Computed values

GLLB-SC run on LiBa4Ga5Se12 [P-421c], structure relaxed with r2SCAN+rVV10 finished: calculated smallest valence-to-conduction band separation at the same k-point = 3.42 eV